With r2SCAN, we obtain for the Ni₃Zr₂ (101) surface (space group Fdd2) a r2SCAN-calculated hydrogen adsorption energy ΔE_H of -0.87 eV. With r2SCAN, we obtain for the (001) surface of Ba2Ti5O9 (space group P4/mmm) (slab: large) a r2SCAN-calculated hydrogen adsorption energy ΔE_H of -0.647 eV. With r2SCAN, we obtain for the Nb₃Ge₂ (211) surface (space group P4/mbm) (slab: large) a r2SCAN-calculated hydrogen adsorption energy ΔE_H of -1.128 eV. With r2SCAN, we obtain for the ZnCuMg (211) surface (space group Imma) (slab: large) a r2SCAN-calculated hydrogen adsorption energy ΔE_H of -0.33 eV, an energy of adsorption of CO (r²SCAN meta-GGA) of -1.04 eV and a r2SCAN adsorption energy of H relative to that of CO of 0.71 eV.